Crystal  Symmetry  System  Theory  Remark  Result
GeSi5N8  Pm  -1.2% uniaxial strain along [001]  DFT-PBEsol  -  E(ε) − E(0) 1.409 meV per atom; uniaxial stress (tension positive) -3.453 GPa
ordered Mg₀.₅Zn₀.₅Cl₂  C2/m, monoclinic  biaxially strained by -1.6% in the (100) plane  MACE-MPA-0+D3(BJ) (machine-learned potential)  -  E(ε) − E(0) 3.470 meV per atom; average of the two in-plane principal stresses (tension taken as positive) -1.649 GPa
NaLiNb2O6  R3  -0.5% biaxial strain in the (10-10) plane  DFT-PBE  -  E(ε) − E(0) 0.464 meV per atom; average of the two in-plane principal stresses (tension taken as positive) -0.961 GPa
SnSi4C5  P3m1  +2% uniaxial strain along [0001], other dimensions held  DFT-PBE  -  E(ε) − E(0) 6.539 meV per atom; uniaxial stress (tension positive) 8.925 GPa
LaBiAl₂O₆  R32, rhombohedral  biaxially strained by +2% in the (0001) plane  r2SCAN+D3(BJ)-ATM  -  E(ε) − E(0) 12.04 meV per atom; average of the two in-plane principal stresses (tension taken as positive) 8.685 GPa
silver(II) oxide  P4₂/mmc, tetragonal  biaxially strained by +1.5% in the (001) plane  PET-OMat-S (machine-learned potential)  -  E(ε) − E(0) 1.640 meV per atom; average of the two in-plane principal stresses (tension taken as positive) 1.146 GPa
zinc sulfide  P6₃mc, hexagonal  biaxially strained by +1% in the (0001) plane  Stillinger-Weber (force field)  -  E(ε) − E(0) 1.147 meV per atom; average of the two in-plane principal stresses (tension taken as positive) 0.920 GPa
ScInSi2O7  C2  +4.5% shear strain between [010] and [001]  SevenNet-0 (machine-learned potential)  -  E(ε) − E(0) 6.128 meV per atom; shearing stress (τ) 3.601 GPa
ordered Al₃Si₀.₅Ge₀.₅  P6̄m2, hexagonal  +3% uniaxial strain parallel to [11̄00]  DFT-PBE  doubtful  E(ε) − E(0) 2.938 meV per atom
SnSiGe₂O₈  P2/m, monoclinic  +3.38% shear deformation between [001] and [010]  rigid-ion Morse (force field)  -  E(ε) − E(0) 4.812 meV per atom; shearing stress (τ) 4.696 GPa
α-titanium  -  biaxially strained by -0.5% in the (0001) plane  MACE-MPA-0 (machine-learned potential)  -  E(ε) − E(0) 0.701 meV per atom; average of the two in-plane principal stresses (tension taken as positive) -1.303 GPa
ZrSi₃O₈  P3, trigonal  -0.8% uniaxial strain parallel to [0001]  rigid-ion Morse (force field)  -  E(ε) − E(0) 0.565 meV per atom; uniaxial stress (tension positive) -1.186 GPa
cubic barium titanate  Pm3̄m, cubic  biaxially strained by -1.6% in the (001) plane  revPBE  -  E(ε) − E(0) 6.257 meV per atom; average of the two in-plane principal stresses (tension taken as positive) -5.030 GPa
BiNbS₂Se₂  -  2D sheet, +1.5% in-plane biaxial strain  DFT-PBEsol  -  E(ε) − E(0) 3.685 meV per atom; mean in-plane 2D stress (positive = tensile) 0.994 N/m
GeSi2  P3m1  -2% uniaxial strain along [0001]  PET-OMat-S (machine-learned potential)  -  E(ε) − E(0) 4.247 meV per atom; uniaxial stress (tension positive) -3.211 GPa
SnPtTe₄  -  2D sheet, +1.2% in-plane biaxial strain  DFT-PBEsol  -  E(ε) − E(0) 2.672 meV per atom; mean in-plane 2D stress (positive = tensile) 0.758 N/m